Computed values

PBEsol on r2SCAN geometries run on HfN (Fm-3m), Cr migration by the vacancy mechanism, on Hf's site, paired with a vacancy of Hf (remark: not checked against measurements) finished: solute–vacancy binding energy (positive = attractive) = 0.31 eV
PBEsol on r2SCAN geometries run on cubic Al2Pt (#225), Cu diffusion via vacancies, on the Al sublattice, in a pair with one Al vacancy (remark: not checked against measurements) finished: solute–vacancy binding energy (positive = attractive) = -0.01 eV